{"compound": "hexagonal niobium silicide NbSi2", "space_group": "P6222", "system": "randomly located silicon vacancy defects (V_Si), 5.8 per 100 lattice sites, or 9% of the Si sites", "method": "PBEsol", "smallest nearest-neighbour separation between niobium atoms [angstrom]": 3.02, "minimum interatomic distance r_min for Nb-Si pairs [angstrom]": 2.55, "smallest nearest-neighbour separation between silicon atoms [angstrom]": 2.46}